Computed values

According to PET-OMat-S (machine-learned potential), Ni$_{3}$Si$_{2}$Ge$_{2}$ [Cm] has a ΔE$_{mix}$ vs. R$\bar{3}$m Ni$_{3}$Si$_{4}$ and R$\bar{3}$m Ni$_{3}$Ge$_{4}$ of 22.20 meV per atom.